Simulation summary

otherwise hydrogen-terminated Si(001)-2×1 surface, reaction Ge2H5* + H* → GeH2* + GeH4(g) (elimination from an adsorbed fragment; the group's GeH3 leaves with the other site's H, and its Ge atom bonds to that site) at the two atoms of one dimer (Si-Ge2H5 and Si-H), 2.36 nm² cell by RPBE//r²SCAN+rVV10 (remark: not checked against measurements; a higher saddle may lie on the way; the saddle covers only part of the step) => energy barrier 2.45 eV